Simulation summary

Task: estimate the scalar-relativistic Hartree-Fock result for a pair of neutral S and Ru atoms in vacuum (ΔE = E_pair − ΣE_atom, lowest electronic state identified) (remark: not checked against measurements).
Answer: interaction energy at a separation of 1.2 Å 41.55 eV, interaction energy at a separation of 1.3 Å 26.05 eV, interaction energy at a separation of 1.4 Å 16.06 eV, interaction energy at a separation of 1.5 Å 9.570 eV, interaction energy at a separation of 1.6 Å 5.310 eV and interaction energy at a separation of 1.8 Å 0.763 eV